{"formula": "TiNb4CN4", "sg": "No. 12", "case": "under uniaxial strain of +3% in the [100] direction", "xc": "PET-OMat-S (machine-learned potential)", "mean atomic volume [Å³ per atom]": 11}
{"formula": "VTaGe4", "sg": "No. 26", "case": "under uniaxial strain of -1% in the [001] direction", "xc": "GGA-PBE", "calculated bandgap [eV]": 0.0}
{"formula": "NaCaIn3P4", "sg": "P-43m", "xc": "GW (G₀W₀@PBE)", "calculated min. direct gap [eV]": 0.809}
{"formula": "La2ScAlO6", "sg": "P4/mmm", "case": "at 7.5 GPa", "xc": "r2SCAN meta-GGA", "dilatation ΔV/V [%]": -3.621}
{"formula": "21R-SiC", "sg": "No. 160", "xc": "non-SCC DFTB (tight binding)", "elastic stiffness constant C44 [GPa]": 168.2, "VRH Poisson's ratio": 0.141, "Vickers hardness (empirical model) [GPa]": 28.15, "longitudinal wave velocity of the polycrystalline aggregate [km s⁻¹]": 11.89, "aggregate shear-wave velocity V_S [km s⁻¹]": 7.683, "Debye temperature from elastic constants [K]": 1145, "expt.": "longitudinal speed of sound = 13270 m/s (21R, 300 K); SiC (hexagonal, P63mc): Knoop hardness = 2400 kgf/mm²; SiC (phase not stated): transverse speed of sound = 7.74 km/s (ceramic, SiC-B grade, density 3.23 g/cm3), Debye temperature = 1200 K (298 K); SiC (α, P63mc): Poisson's ratio = 0.19 (ceramic)"}
{"formula": "CdZn2Te3", "sg": "C2221", "case": "+1.5% biaxial strain in the (100) plane", "xc": "HSE06@PBE", "calculated bandgap [eV]": 1.6}
{"formula": "MoS2", "case": "ultrathin sheet, at the lattice parameters of MoSe2", "xc": "GGA-PBEsol", "mean NN distance [Å]": 2.421, "thickness d from the bottommost to the topmost atom [Å]": 3.036, "⟨d_NN⟩ (S site, 3-fold coordination) [Å]": 2.421}
{"formula": "Cs3RbClI3", "sg": "No. 166", "xc": "GGA-PBEsol", "directional harmonic mean hole mass ⟨1/m_h*⟩⁻¹ [m_e]": 0.766, "G_VRH [GPa]": 8.50, "Young's modulus (Voigt–Reuss–Hill average) [GPa]": 21.22, "elastic stiffness constant C11 [GPa]": 25.39, "elastic stiffness constant C12 [GPa]": 8.35}
{"formula": "ZnAuAlO4", "sg": "No. 160", "xc": "PBE+D3", "calculated bandgap [eV]": 0.0}
{"formula": "Fe2PBr", "sg": "No. 166", "case": "under 9 GPa pressure", "xc": "revTPSS", "net magnetic moment μ [μ_B/atom]": 0.5}
{"formula": "HfSiO4", "sg": "No. 166", "xc": "TPSS", "remark": "doubtful: it includes the strain energy of another functional's geometry", "formation energy [eV atom⁻¹]": -2.5, "expt.": "HfSiO4 (hafnon (zircon structure), I41/amd): formation enthalpy = -2050.6 kJ/mol (298 K, drop solution calorimetry)"}
{"formula": "ordered Ge0.625Si0.375", "sg": "No. 160", "case": "under uniaxial strain of +0.75% in the [0001] direction", "xc": "DFT-LDA", "directional harmonic mean hole mass ⟨1/m_h*⟩⁻¹ [m_e]": 0.106, "elastic strain energy [meV/atom]": 0.604, "uniaxial tensile stress (negative in compression) [GPa]": 1.176}
{"formula": "CdSnO2", "sg": "No. 99", "case": "at the lattice parameters of PbSnO2", "xc": "HSE06@PBE", "calculated min. direct gap [eV]": 1.526}
{"formula": "ordered Ga0.5Al0.5Sb", "sg": "No. 160", "case": "+3.38% shear deformation between [1-100] and [11-20]", "xc": "CHGNet 0.3.0+D3(BJ) (machine-learned potential)", "remark": "without LO-TO splitting", "top zone-centre optical mode [cm^-1]": 274}
{"formula": "bcc Mg", "xc": "GGA-PBE", "remark": "doubtful", "average electron speed at the Fermi level [10⁵ m/s]": 11.71, "energy relative to the P63/mmc phase [meV/atom]": 15.29}
{"formula": "Ni3In3Sb2", "sg": "No. 25", "case": "at the lattice parameters of Ag3In3Sb2", "xc": "GGA-PBE", "density of states within about 0.2 eV of the Fermi energy [states/eV per atom]": 0.822}